DFT results

CH3C(CH2)NC adsorbed on Ni(111) | rev-vdW-DF2 | d(C_ads–Ni_surf), shortest 1.85 angstrom | d(N_ads–Ni_surf), shortest 2.19 angstrom | maximum C–N bond distance in the adsorbate 1.41 angstrom | length of the longest C-C bond within the adsorbed species 1.50 angstrom